compound & space group & functional & bulk modulus B [GPa] \\
\hline
MnTi$_{7}$O$_{16}$ & P2$_{1}$/m & DFT (r2SCAN) & 196 \\
Na$_{2}$AgAs & Cmcm & r²SCAN+rVV10 & 34 \\
Al₂GaInSb₄ & #121 & DFT (r2SCAN) & 52 \\
Ba$_{9}$Sc$_{2}$Si$_{6}$O$_{24}$ & R$\bar{3}$ & DFT (r2SCAN) & 90 \\